Computed values

Calculations on the protonolysis reaction Zn(C2H5)2 + (CH3)3CNH2 → Zn((CH3)3CNH)(C2H5) + C2H6 in the gas phase with ωB97X-D3(BJ) yield a Zn-C distance (reacting bond in the first reactant) of 1.96 Å, a Zn-C Mayer bond order (reacting bond in the first reactant) of 0.97, a Hirshfeld charge on the Zn in the first reactant of 0.48 e, a H-N distance (reacting bond in the second reactant) of 1.02 Å and a H-N Mayer bond order (reacting bond in the second reactant) of 0.99. With ωB97X-D3(BJ), we obtain for the product complex of the vapor-phase ligand redistribution In(C2H5)2(CH3) + Zn(C2H5)2 → In(C2H5)3 + Zn(C2H5)(CH3) (S = 0) a Zn-C distance (bond that the reaction forms) of 1.99 Å and a Zn-C Mayer bond order (bond that the reaction forms) of 0.99.